Calculations on rhombohedral V2Ti2C3N in #166 with DFT-PBEsol yield a bulk modulus of 306 GPa.